First-principles data

ZnB₂C₈N₈, neutral carbon-on-nitrogen antisite defect (site 2 of 2) in a sheet, 19-atom cell
functional: HSEsol
remark: doubtful
valence band maximum below the vacuum level: 10.81 eV

Ga<sub>2</sub>AlBAs<sub>4</sub> (#160), (11-20)-oriented surface, 5.8 Å film
functional: r2SCAN
valence band maximum below the vacuum level: 4.89 eV

CdAs<sub>2</sub> (#14), (001)-oriented surface, 8.2 Å film
functional: r2SCAN
valence band maximum below the vacuum level: 4.71 eV

Ga<sub>3</sub>NPSb (#156), (11-20)-oriented surface, 5.6 Å film
functional: PBEsol
valence band maximum below the vacuum level: 4.82 eV